PBE run on ZrTiO4 in C2/m, +2.4% uniaxial strain along [010] (remark: doubtful) finished: electron band mass = 2.39 m_0
PW91 run on CuPt-type InGaP2 finished: electron band mass = 0.06 m_0 [observed: InGaP2 (partially ordered, R3m): electron mass 0.08 m_e (film, from linear shift of interface free-electron to acceptor line in GaAs/InGaP2 heterostructure, magneto-photoluminescence)]